{"formula": "surface-hydroxylated m-HfO₂(1̄11) (2.3 OH_t and 2.3 OH_br per nm²)", "case": "surface Hf atom (bonded to 6 O, and to O of the adsorbate; 1.7 Å below the adsorbate-free surface's top heavy atom) beside the adsorbed product of the step O-H* + O-Hf(OtBu)3* → (O)2Hf(OtBu)2* + tBuOH (earlier: Hf(OtBu)4 binds at O-H and loses OtBu as tBuOH), adsorption density 0.76 nm⁻²", "xc": "PBEsol ΔSCF on r2SCAN+rVV10 geometries", "remark": "its lab check passed, but had no case like this; the product may have lower forms; less sure for a transition metal in a compound", "Hf 4f7/2 CLS relative to the substrate component [eV]": 0.23}